Within RPBE on r2SCAN geometries, an Ag atom occupying a vanadium lattice site (Ag_V) in V₂AlC [P6₃/mmc] (remark: not checked against measurements) is found to have a solution energy (against bulk Ag and bulk V) of 3.48 eV.
A Be atom occupying a Nb lattice site (Be_Nb) in NbSi₂ [P6₂22] (Δμi ≤ 0 and vacancy E_f ≥ 0 as the only bounds on the rich limits, no limits from other compounds) was studied in PBEsol on r2SCAN geometries (remark: not checked against measurements), where its solution energy (Nb-rich, Be from bulk Be) equals 3.72 eV and its solution energy (Si-rich, Be from bulk Be) equals 1.74 eV.
One Ar atom in a-InGaZnO₄ (lowest-energy solute site in one amorphous cell, centred 2.09 Å from the nearest atom of the solute-free host, minimum solute–host separation r(Ar–Zn) = 2.49 Å) was studied in r2SCAN+rVV10 (remark: not checked against measurements; a learned potential made the glass; bonds of the glass change), where its solution energy (from the free gas, negative if bound) equals 1.25 eV and its zero-point correction to the solution energy equals 0.03 eV.
Interstitial Be (Beᵢ) in W [Pm3̄n] was studied in r2SCAN (remark: not checked against measurements), where its solution energy (against bulk Be) equals 3.68 eV.
Interstitial Sn (Snᵢ) in MoN [Pnma] was studied in PBEsol on r2SCAN geometries (remark: not checked against measurements; the perfect host can distort, which makes this less sure; it pushes an atom of Mo off its site), where its solution energy (against bulk Sn) equals 10.98 eV.
Within optB86b-vdW on r2SCAN geometries, a Ru atom occupying an Al lattice site (Ru_Al) in NbAl₃ [I4/mmm] (lowest-energy inequivalent site, rich limits bounded by the elemental phases or spontaneous vacancy formation, competing compounds not considered) (remark: not checked against measurements) is found to have a solution energy (Nb-rich, Ru from bulk Ru) of 0.64 eV and a solution energy (Al-rich, Ru from bulk Ru) of 1.20 eV.
an extra Ni atom in amorphous AlN (charge 0, mean over cells' lowest sites) was studied in r2SCAN (remark: not checked against measurements; a learned potential made the glass), where its solution energy (against bulk Ni) equals 1.06 eV and its solution energy (against a free Ni atom) equals -3.53 eV.
Within r2SCAN, an extra Ir atom in amorphous GeSe (charge +2, Fermi level at mid-gap, mean over cells' lowest sites) (remark: not checked against measurements; a learned potential made the glass; charge or spin leaves the guest in some cells) is found to have a solution energy (against bulk Ir) of -0.23 eV and a solution energy (against a free Ir atom) of -7.33 eV.